interstitial O at an asymmetric Σ75 (3 -4 0)/(2 -11 10) GB in fcc Rh, 52.2° (MLIP stability rank 20/164 (rank 1 most stable), solute coverage 0.92 atoms/nm²) was studied in RPBE (remark: not checked against measurements; the solute changed the boundary's structure), where its E<sub>seg</sub> relative to the most stable site in bulk Rh (negative if bound) equals -1.25 eV.